Computed values

With r2SCAN + SOC, we obtain for LiSr2NH2 in Pnma a r2SCAN band gap with spin-orbit coupling of 1.80 eV. With r2SCAN+rVV10, we obtain for C8H6AgN3O2 in P21/c a shear modulus of elasticity of 5.3 GPa, an elastic modulus of 14.4 GPa, a Poisson's ratio σ of 0.36, a D_calc of 2.35 g/cc, a hydrostatic bulk modulus of 15.4 GPa and an AU of 9.6. Calculations on antimonic oxide in Pbam, No. 55 with r2SCAN yield an EFG tensor eigenvalue Vzz for Sb of -12.6 ×10²¹ V/m², an EFG asymmetry (Sb) of 0.58, a magnitude of CQ(Sb) of 166 MHz and a highest NQR transition frequency for Sb of 47.0 MHz. With r2SCAN+rVV10, we obtain for InCrTe4 in C2/m a per-atom electron population of the occupied In(5s) states of 1.2, an occupied In 5s band centre relative to EF of -5.72 eV, a per-atom electron population of the occupied In(5p) states of 1.9, a per-atom electron population of the occupied Cr(3d) states of 4.9, an occupied Cr 3d band centre relative to EF of -1.97 eV and a per-atom electron population of the occupied Te(5s) states of 1.8. With r2SCAN, we obtain for As2NbNi in Pnma, No. 62 an intraband plasma frequency of 2.69 eV, a r.m.s. Fermi speed of 3.42 ×10⁵ m/s, an electrical resistivity times electron MFP of 25.0 ×10⁻¹⁶ Ω m², a ħω_p,min of 2.36 eV, a highest plasma frequency ωp in any direction of 2.87 eV and a resistivity scaling figure of merit ρλ for the best axis of 21.9 ×10⁻¹⁶ Ω m². Calculations on AgBa2O6Pu in C2/m, No. 12 with r2SCAN yield a formation energy from the elements of -2.5 eV atom⁻¹. Calculations on KO8Os2Rb3 in P-3m1, No. 164 with r2SCAN yield an effective mass of electrons in the (001) plane of 7.6 m₀. With r2SCAN, we obtain for CaMg3Ni in Cmmm, No. 65 a per-atom electron population of the occupied Ni(3d) states of 9.2 and an occupied Ni 3d band centre relative to EF of -1.43 eV. With r2SCAN+rVV10, we obtain for C12H10AgN5O3 in P-1 a mean net atomic charge of Ag from Bader analysis of 0.67 e, a mean net atomic charge of C from Bader analysis of 0.17 e, a mean net atomic charge of O from Bader analysis of -0.58 e, a mean net atomic charge of N from Bader analysis of -0.40 e and a mean net atomic charge of H from Bader analysis of 0.10 e. With r2SCAN, we obtain for MgPtRhZr in F-43m, No. 216 (remark: elastically unstable) a C11 of 115 GPa, a C12 of 186 GPa and a C44 of 68.8 GPa. Calculations on AgCl6Li2Pu in R3, No. 146 with r2SCAN yield a VB1–VB2 splitting in the spin channel of the VBM of 0.19 eV and a magnitude of the VBM offset between spin channels of 1.24 eV. With r2SCAN+rVV10, we obtain for BrFINp in R3m, No. 160 an effective mass of electrons in the (001) plane of 35 m₀. Calculations on Ca3MgZn in Pm-3m with r2SCAN yield a volume per atom of 31 A^3/atom. Calculations on Mg2TaMoO6 in P21/m with r2SCAN+U shifted to the HSE06 gap yield a refractive index for 589 nm light polarised parallel to the b-axis of 2.19, a refractive index at 589 nm in a direction 35° from the a axis of 2.33 and a refractive index n for 589 nm light polarised at 34° to the c axis of 2.38. Calculations on Co2MnNPt in P4/mmm, No. 123 with r2SCAN yield a normalized volume derivative of the magnetic moment, (V/M)(dM/dV) of 0.49 and a hydrostatic bulk modulus of 213 GPa. Calculations on Ga8In6Sn in R-3, No. 148 with r2SCAN yield a per-atom electron population of the occupied Ga(4p) states of 2.0, an occupied Ga 4p band centre relative to EF of -3.33 eV, a per-atom electron population of the occupied Sn(5s) states of 1.5, an occupied Sn 5s band centre relative to EF of -6.83 eV, a per-atom electron population of the occupied Sn(5p) states of 2.4 and an occupied Sn 5p band centre relative to EF of -2.70 eV. Calculations on Han purple (BaCuSi2O6) in I4/mmm, No. 139 with r2SCAN yield a mean net atomic charge of Ba from Bader analysis of 1.70 e, a mean net atomic charge of Cu from Bader analysis of 1.17 e, a mean net atomic charge of Si from Bader analysis of 3.33 e and a mean net atomic charge of O from Bader analysis of -1.59 e. With HSE06, we obtain for AgInO4Pt in Imma, No. 74 a computed energy gap of 2.0 eV. With HSE06, we obtain for Cs2CuSe2 in C2/m, No. 12 a computed energy gap of 0.0 eV. With r2SCAN, we obtain for Al3Cu2Ti in Cmmm, No. 65 an EFG tensor eigenvalue Vzz for Ti of -0.83 ×10²¹ V/m², an EFG asymmetry (Ti) of 0.36, a magnitude of CQ(Ti) of 4.96 MHz, a highest NQR transition frequency for Ti of 1.05 MHz, an EFG tensor eigenvalue Vzz for Cu of 1.51 ×10²¹ V/m² and an EFG asymmetry (Cu) of 0.32. With r2SCAN, we obtain for In2Mg3Sn2 in C2/m, No. 12 a volume-normalized absorption cross section of a small nanosphere in water (400–700 nm) of 9.1 μm²/μm³ and a volume-normalized absorption cross section of a small nanosphere in water (700–1350 nm) of 3.9 μm²/μm³. Calculations on Ba2Be2O(BO3)2 in P-6c2 with r2SCAN yield an E_above_hull of 0.0 meV per atom, a cohesion energy of 6.37 eV atom⁻¹ and a D_calc of 4.39 g/cc. Calculations on LaRhGe3 in I4mm with r2SCAN yield a mean imaginary part of the interband dielectric function from 800 to 2500 nm of 30. With r2SCAN, we obtain for Ge2Na6S7 in C2/c, No. 15 a per-atom electron population of the occupied Ge(4s) states of 1.2, an occupied Ge 4s band center relative to the valence band maximum of -9.45 eV, a per-atom electron population of the occupied Ge(4p) states of 2.2, a per-atom electron population of the occupied S(3p) states of 4.9 and an occupied S 3p band center relative to the valence band maximum of -1.38 eV.